Simulation summary

Crystal & Functional & ΔE vs. initial structure [eV] \\
\hline
Si: the Si(001) surface with 1 B, 1 Cl and 2 H added, structure f0a3e0 & PBEsol & -0.05 \\